DFT results

BaCaV2Ni2Sb4 (C222)
functional: mBEEF
remark: doubtful: it includes the strain energy of another functional's geometry
ΔE<sub>mix</sub> vs. I-4m2 BaVNiSb<sub>2</sub> and I-4m2 CaVNiSb<sub>2</sub>: 20.29 meV/atom